With HSE06 on r²SCAN geometries, we obtain for an O atom (bonded to 1 Ga and 3 Zn; 2.71 Å from the defect) at an O vacancy holding one H (charge -1; as H on metal; the missing O was bonded to 2 In and 2 Zn; nearest metals In at 1.7 Å, In at 2.1 Å, Zn at 2.3 Å, Zn at 2.3 Å and In at 3.2 Å) in amorphous In-Ga-Zn oxide (In:Ga:Zn = 4:2:3) (remark: such values missed their lab check; a learned potential made the glass; metals trap two of the electrons, and in HSE06 such forms are almost never as stable as charge +1) a ¹⁷O quadrupole coupling constant (C_Q) of -1.66 MHz.